Simulation summary

compound	space group	method	result
TiMg2O4	C2	DFT (r2SCAN)	mean Bader charge on magnesium atoms 1.75 e; mean Bader charge on titanium atoms 2.34 e; mean Bader charge on oxygen atoms -1.46 e
CoFe3Mo2	P63/mmc	DFT (r2SCAN)	bare plasma frequency ωpl 2.88 eV; Fermi velocity vF (rms) 2.11 ×10⁵ m/s; figure of merit ρ0λ 13.8 ×10⁻¹⁶ Ω m²; ωp,min 2.74 eV; ħω_p (max) 3.14 eV; ρ0λ along the best axis 11.4 ×10⁻¹⁶ Ω m²
HgMgTe2	P3m1	r²SCAN+rVV10	closest Hg–Te contact distance 2.72 Å; closest Mg–Te contact distance 2.81 Å
NiMnSb6	C2/m	DFT (r2SCAN)	occupation n_3d per Mn atom 5.6; mean energy of the filled manganese 3d states measured from the Fermi level -3.25 eV; occupation n_3d per Ni atom 8.9; mean energy of the filled nickel 3d states measured from the Fermi level -2.53 eV; occupation n_5s per Sb atom 1.8; mean energy of the filled antimony 5s states measured from the Fermi level -9.56 eV
Na2CN2	C2/m	DFT (r2SCAN)	C46 -0.3 GPa
Rh4Mg5Y9	P4/mmm	DFT (r2SCAN)	average Bader volume of Y 19.4 Å³; average Bader volume of Mg 25.8 Å³; average Bader volume of Rh 35.3 Å³
AlCoSc4	F-43m	DFT (r2SCAN)	occupation n_3d per Sc atom 1.9; mean energy of the filled scandium 3d states measured from the Fermi level -1.27 eV; occupation n_3d per Co atom 8.0; mean energy of the filled cobalt 3d states measured from the Fermi level -1.63 eV; occupation n_3p per Al atom 2.7; mean energy of the filled aluminum 3p states measured from the Fermi level -2.33 eV
LaNi4CuGa2	R-3m	DFT (r2SCAN)	enthalpy of formation -0.34 eV atom⁻¹